First-principles data

1. aqueous cleavage of the Hf-O bond of Hf(OH)3-OSi(OH)3 (a cluster model of a silicate of Hf) by acid hydrolysis with H3O⁺, 3 further explicit waters, etchant at 1 mol/L, hydrolysis: ωB97M-V/C-PCM//B3LYP-D4 (remark: this method missed its lab check; includes the metal's uptake of water; the metal may hold too few waters; forms with a further bridge, which can be much lower, were left out) Gibbs energy of the reactant complex relative to the separated reactants (25 °C) -84.5 kJ/mol, Gibbs energy of the transition state relative to the separated reactants (Hf-O breaks, 25 °C) 1.9 kJ/mol, Gibbs energy of the product complex relative to the separated reactants (25 °C) -61.9 kJ/mol
2. aqueous cleavage of the Si-N bond of Si(OH)3-NHSiH3 (a cluster model of silicon nitride) by HO2⁻ (keeping its O-O bond), 3 further explicit waters, etchant at 1 mol/L, associative path: DLPNO-CCSD(T)/CBS//B3LYP-D4 plus ωB97M-V/SMD solvation (remark: this method missed its lab check) Gibbs energy of the reactant complex relative to the separated reactants (25 °C) -11.3 kJ/mol, Gibbs energy of the first transition state relative to the separated reactants (Si-O forms, 25 °C) 34.8 kJ/mol, Gibbs energy of the first intermediate relative to the separated reactants (adduct, 25 °C) 8.2 kJ/mol, Gibbs energy of the second transition state relative to the separated reactants (H transfer, 25 °C) 41.2 kJ/mol, Gibbs energy of the second intermediate relative to the separated reactants (adduct, 25 °C) 25.7 kJ/mol, Gibbs energy of the third transition state relative to the separated reactants (H transfer, 25 °C) 33.3 kJ/mol
3. H$_{2}$PO$_{4}$⁻ attack on a WO$_{2}$(OH)-OWO$_{2}$OH cluster representing WO$_{3}$ with W–O bond rupture in aqueous medium, 3 further explicit waters, etchant at 1 mol/L, a path on which the metal first binds the new group: ωB97M-V/C-PCM//B3LYP-D4 (remark: this method missed its lab check; includes the metal's uptake of water; the metal may hold too few waters; forms with a further bridge, which can be much lower, were left out) Gibbs energy of the reactant complex relative to the separated reactants (25 °C) -60.0 kJ/mol, Gibbs energy of the intermediate relative to the separated reactants (with the bond whole and a new group other than water on the metal, 25 °C) -118.4 kJ/mol, Gibbs energy of the second transition state relative to the separated reactants (W-O breaks, 25 °C) -65.8 kJ/mol, Gibbs energy of the product complex relative to the separated reactants (25 °C) -60.7 kJ/mol
4. F⁻-promoted Si–O bond hydrolysis of the SiO$_{2}$ cluster model Si(OH)F$_{2}$-OSiH$_{3}$ in water, 3 further explicit waters, etchant at 1 mol/L, associative path: PBE0-D3(BJ)/SMD//B3LYP-D4 (remark: this method missed its lab check) Gibbs energy of the reactant complex relative to the separated reactants (25 °C) 7.2 kJ/mol, Gibbs energy of the first transition state relative to the separated reactants (Si-O forms and H transfer, 25 °C) 41.4 kJ/mol, Gibbs energy of the intermediate relative to the separated reactants (adduct, 25 °C) 6.4 kJ/mol, Gibbs energy of the second transition state relative to the separated reactants (Si-O breaks and H transfer, 25 °C) 34.3 kJ/mol, Gibbs energy of the product complex relative to the separated reactants (25 °C) -1.2 kJ/mol
5. Ge-Ge bond breaking by HF in aqueous germanium etching (cluster model GeH$_{2}$(OH)-GeH$_{3}$), 3 further explicit waters, etchant at 1 mol/L, associative path: LC-ωPBE-D3(BJ)/SMD//B3LYP-D4 (remark: this method missed its lab check) Gibbs energy of the reactant complex relative to the separated reactants (25 °C) 16.3 kJ/mol, Gibbs energy of the first transition state relative to the separated reactants (Ge-F forms and 4 H transfers, 25 °C) 64.1 kJ/mol, Gibbs energy of the first intermediate relative to the separated reactants (adduct, 25 °C) 11.0 kJ/mol, Gibbs energy of the second intermediate relative to the separated reactants (with the bond broken and a new group on the center, 25 °C) 158.6 kJ/mol, Gibbs energy of the product complex relative to the separated reactants (25 °C) 4.4 kJ/mol
6. silicon nitride wet-etch step in which aqueous H$_{3}$O⁺ breaks the Si-N bond of the model cluster Si(NH$_{2}$)(OH)$_{2}$-NHSiH$_{3}$ by acid hydrolysis, 3 further explicit waters, etchant at 1 mol/L, associative path: ωB97M-V/SMD//B3LYP-D4 (remark: this method missed its lab check) Gibbs energy of the reactant complex relative to the separated reactants (25 °C) -11.3 kJ/mol, Gibbs energy of the first transition state relative to the separated reactants (Si-O forms, 25 °C) 4.7 kJ/mol, Gibbs energy of the first intermediate relative to the separated reactants (adduct, 25 °C) -7.2 kJ/mol, Gibbs energy of the second intermediate relative to the separated reactants (adduct, 25 °C) 7.3 kJ/mol, Gibbs energy of the third transition state relative to the separated reactants (H transfer, 25 °C) 7.8 kJ/mol, Gibbs energy of the third intermediate relative to the separated reactants (adduct, 25 °C) -40.0 kJ/mol
7. the aqueous cleavage of the Ti-N bond of Ti(OOH)(OH)2-NHTi(OH)3 (a cluster model of titanium nitride in peroxide) by acid hydrolysis with H3O⁺, 3 further explicit waters, etchant at 1 mol/L, hydrolysis: ωB97M-V/SMD//B3LYP-D4 (remark: this method missed its lab check; includes the metal's uptake of water; the metal may hold too few waters; forms with a further bridge, which can be much lower, were left out) Gibbs energy of the reactant complex relative to the separated reactants (25 °C) -15.4 kJ/mol, Gibbs energy of the transition state relative to the separated reactants (Ti-N breaks, 25 °C) 22.5 kJ/mol, Gibbs energy of the product complex relative to the separated reactants (25 °C) -72.5 kJ/mol
8. aqueous cleavage of the Si-C bond of Si(OH)3-C2H5 (a cluster model of a low-k film, as made or after a plasma) by OH⁻, 3 further explicit waters, etchant at 1 mol/L, associative path: DLPNO-CCSD(T)/CBS//B3LYP-D4 plus ωB97M-V/SMD solvation (remark: this method missed its lab check) Gibbs energy of the reactant complex relative to the separated reactants (25 °C) -2.1 kJ/mol, Gibbs energy of the first transition state relative to the separated reactants (Si-O forms, 25 °C) 52.8 kJ/mol, Gibbs energy of the intermediate relative to the separated reactants (adduct, 25 °C) 38.1 kJ/mol, Gibbs energy of the second transition state relative to the separated reactants (Si-C breaks and H transfer, 25 °C) 138.0 kJ/mol, Gibbs energy of the product complex relative to the separated reactants (25 °C) -103.3 kJ/mol
9. aqueous cleavage of the Si-Br bond of Si(SiH3)3-Br (a cluster model of silicon after a halogen's etch) by water (helped by NH4⁺), 3 further explicit waters, etchant at 1 mol/L, associative path: PBE0-D3(BJ)/SMD//B3LYP-D4 (remark: this method missed its lab check) Gibbs energy of the reactant complex relative to the separated reactants (25 °C) 33.5 kJ/mol, Gibbs energy of the first transition state relative to the separated reactants (Si-O forms, 25 °C) 39.0 kJ/mol, Gibbs energy of the intermediate relative to the separated reactants (adduct, 25 °C) 25.7 kJ/mol, Gibbs energy of the second transition state relative to the separated reactants (Si-Br breaks and H transfer, 25 °C) 25.3 kJ/mol, Gibbs energy of the product complex relative to the separated reactants (25 °C) 5.5 kJ/mol
10. the aqueous cleavage of the Si-N bond of SiH-NH at a corner of the cage Si4(NH)6, whose other corners bear H (a cluster model of silicon nitride) by HF, 3 further explicit waters, etchant at 1 mol/L, associative path: r²SCAN-D4/SMD//B3LYP-D4 (remark: this method missed its lab check) Gibbs energy of the reactant complex relative to the separated reactants (25 °C) 5.5 kJ/mol, Gibbs energy of the first transition state relative to the separated reactants (Si-F forms, 25 °C) 18.3 kJ/mol, Gibbs energy of the intermediate relative to the separated reactants (adduct, 25 °C) -53.3 kJ/mol, Gibbs energy of the product complex relative to the separated reactants (25 °C) -123.6 kJ/mol
11. aqueous-phase reaction SiH$_{2}$(SiH$_{3}$)-SiH$_{3}$ + HF in the presence of HCl (Si–Si cleavage, Si cluster model), 3 further explicit waters, etchant at 1 mol/L, its parts already together, direct path with no adduct: DLPNO-CCSD(T)/CBS//B3LYP-D4 plus ωB97M-V/SMD solvation (remark: this method missed its lab check; a structure keeps a stray imaginary mode) Gibbs energy of the reactant complex relative to the separated reactants (25 °C) 33.4 kJ/mol
12. acid hydrolysis of the Si–C bond in Si(OH)$_{2}$F-CH$_{2}$SiH$_{3}$ (a cluster model of SiC or SiCO) by H$_{3}$O⁺ in aqueous solution, 3 further explicit waters, etchant at 1 mol/L, direct path with no adduct: ωB97M-V/C-PCM//B3LYP-D4 (remark: this method missed its lab check; probably too high, as the hydronium must stay beside the bond) Gibbs energy of the reactant complex relative to the separated reactants (25 °C) 36.7 kJ/mol, Gibbs energy of the first transition state relative to the separated reactants (H transfer, 25 °C) 169.7 kJ/mol, Gibbs energy of the intermediate relative to the separated reactants (with the bond whole, 25 °C) 157.9 kJ/mol, Gibbs energy of the product complex relative to the separated reactants (25 °C) -18.4 kJ/mol